DFT results

Al2Ba2Zn3 (C2/m, No. 12) was studied in r2SCAN meta-GGA, where its interband ε2 (3 eV) equals 11 and its interband ε2 (5 eV) equals 4.1.